Within r2SCAN meta-GGA, Ni2CuAl5 (R-3m) is found to have a compression modulus of 128 GPa.
Within r2SCAN meta-GGA, ScHf₆Pt₇Ge₇ (No. 44) is found to have an enthalpy of formation of -1.06 eV/atom.
Mg₂HfSn₂Se₈ (No. 12) was studied in r2SCAN+rVV10, where its volume per atom equals 24.8 Å^3/atom.
Within r2SCAN meta-GGA, ZnGeBr6 (C2/c) is found to have a volume per atom of 37.0 Å^3/atom.